DFT results

r²SCAN gives Ca3ZnAl3 (C2/m) an unscreened Drude plasma energy of 3.20 eV, a smallest eigenvalue of the unscreened plasma frequency tensor of 2.40 eV, a position of the lowest plasmon resonance of 11.78 eV, a plasmonic FOM (−Re ε/Im ε) at 633 nm of 0.50, a solar absorptance at zero transmittance of 39 % and a luminous transmittance of a 10 nm thick film of 33 %.